Computed values

LDA gives Ru5Ir [P-62m] (remark: doubtful) a density of states N(E) averaged over approximately E_F ± 0.2 eV of 0.727 states/eV per atom. LDA gives Ni₆BSn₂ [Fm3̄m] a density of states N(E) averaged over approximately E_F ± 0.2 eV of 0.664 states/eV per atom.